Computed values

abstraction YCl3(g) + SiCl3(g) → YCl2(g) + SiCl4(g); r²SCAN-D4//ωB97X-D3(BJ) (remark: the same calculation in ωB97M-V missed its lab check on transition metals' reaction enthalpies); ΔrH(298 K): 69.7 kJ mol⁻¹